Calculated properties

a-InGaZnO₄ at a low density of 5.24 g/cm³, Ga atom (bonded to 4 O; 3.30 Å from the defect) at interstitial H (charge +1; as a hydroxyl; nearest metals Zn at 2.5 Å, Zn at 2.5 Å, In at 2.8 Å, In at 2.8 Å and Ga at 2.9 Å) by r2SCAN (remark: not checked against measurements; a learned potential made the glass; includes a lasting rearrangement of the glass; without the cell's charged background, about 0.2 eV higher per unit of positive charge; with the core hole its sign may differ) => initial-state chemical shift of the Ga 1s binding energy from its mean in the defect-free film 0.36 eV, ΔEB(Ga 1s, initial state) with respect to the same site in the defect-free cell 0.06 eV